Calculated properties

* Au3Cu2Zn3 (P-62m, no. 189), Ga_Au center, substitution level 1/9: r2SCAN+SOC density of states within about 0.4 eV of the Fermi energy 0.270 states/eV per atom
* ZrCoSi (Cmcm, no. 63): r2SCAN+rVV10 density of states within about 0.4 eV of the Fermi energy 0.526 states/eV per atom
* TiTaMoRu (F-43m), Bi substituting for Ta, 1 in 8: r²SCAN density of states within about 0.4 eV of the Fermi energy 0.721 states/eV per atom
* ordered HfGa0.5Al1.5 (R-3m, no. 166), Mn_Hf center, substitution level 1/8: DFT-LDA density of states within about 0.4 eV of the Fermi energy 0.402 states/eV per atom, degree of spin polarisation around E_F -2.56 %, M_tot per cell 2.68 μB, largest single-site spin moment (m_max) 2.942 μB
* Pt5Se9Te (P3m1), neutral Se vacancy (site 3 of 9), 45-atom cell: GFN1-xTB (tight binding) density of states within about 0.4 eV of the Fermi energy 0.318 states/eV per atom
* MgHf5Ir6 (Immm): OFR2 density of states within about 0.4 eV of the Fermi energy 0.579 states/eV per atom
* Nb2MoVS8 (P-6m2, no. 187), Se_S center (site 2 of 4), substitution level 1/24: r2SCAN+D3(BJ) density of states within about 0.4 eV of the Fermi energy 0.285 states/eV per atom, degree of spin polarisation around E_F -35.22 %, M_tot per cell 7.589 μB, largest single-site spin moment (m_max) 1.008 μB
* Ta2Si (ditantalum silicide) (Pnma, no. 62), neutral V_Si center, simulation box of 24 atoms: HISS density of states within about 0.4 eV of the Fermi energy 0.317 states/eV per atom